First-principles data

Within DFT-HSE06, Cu at the Si position in Si2N2O (Cmc21) (charge +1, spin 2, about C1 symmetry, nucleus: Si with 1 O at 1.61 Å and 3 N at 1.71 to 1.74 Å, 3.15 Å from the atom with the most spin, mean of 2 alike) is found to have a net spin on the atom (in its Voronoi cell) of 0.003 electrons, a net s spin on the atom (in its PAW sphere) of -0.004 electrons, a net p spin on the atom (in its PAW sphere) of -0.007 electrons and a net d spin on the atom (in its PAW sphere) of 0.005 electrons.